Calculated properties

formula	theory	result
LiZnN (110)/cubic CdS (110) heterostructure	r²SCAN+rVV10 with HSE06 band edges	valence band discontinuity ΔEv (positive if higher in LiZnN) 0.828 eV; conduction band discontinuity ΔEc (positive if higher in LiZnN) 0.617 eV
RbI (100)/cubic ZnS (110) heterostructure	r²SCAN+rVV10 with HSE06 band edges	valence band discontinuity ΔEv (positive if higher in RbI) -0.0178 eV; conduction band discontinuity ΔEc (positive if higher in RbI) 1.18 eV